HSE06 on r²SCAN geometries run on a-InGaZnO4 (low density, 5.24 g/cc), In atom (bonded to 5 O; 3.97 Å from the defect) at interstitial H (charge -1; as H on metal; nearest metals Zn at 1.6 Å, Zn at 1.7 Å, Ga at 2.7 Å, Zn at 3.1 Å and In at 3.1 Å) (remark: such values missed their lab check, which had only other elements; a learned potential made the glass; usually not the lowest form at this charge) finished: ¹¹⁵In nuclear quadrupole coupling constant (C_Q) = -364 MHz